crystal, system, theory, remark, result
OH-terminated α-cristobalite SiO₂(101) bearing 4.9 single Si–OH groups per square nanometer, "O atom (in C2H3Cl2HfO2; bonded to C and Hf; one of 2 alike) of the adsorbed product of the step O-HfCl3* + AcOH → O-HfCl2(OAc)* + HCl (earlier: HfCl4 binds at O-H and loses Cl as HCl), coverage 0.61 per nm²", r2SCAN ΔSCF on r2SCAN+rVV10 geometries, "its lab check passed, but had no case like this; the product may have lower forms", "O 1s binding energy (referenced to the vacuum level of the adsorbate-free surface, calibrated to one measured line) 538.20 eV; O 1s core-level shift with respect to the substrate line 0.22 eV; initial-state term of ΔEB(O 1s) relative to the substrate line 0.40 eV; core-hole screening contribution to the O 1s BE shift relative to the substrate signal -0.18 eV"
"OH-terminated m-HfO₂(-111) (terminal OH: 2.3 nm⁻², bridging OH: 2.3 nm⁻²)", "surface O atom (bonded to H and Hf, and to Al of the adsorbate; 0.1 Å above the adsorbate-free surface's top heavy atom) beside the adsorbed product of the step O-AlMeCl* + H2O → O-AlCl(OH)* + CH4 (earlier: AlMe2Cl monomer binds at O-H and loses Me as CH4), coverage 0.76 per nm²", PBEsol ΔSCF on r2SCAN+rVV10 geometries, "its lab check passed, but had no case like this; the product may have lower forms", "O 1s binding energy (referenced to the vacuum level of the adsorbate-free surface, calibrated to one measured line) 537.67 eV; O 1s core-level shift with respect to the substrate line 2.32 eV"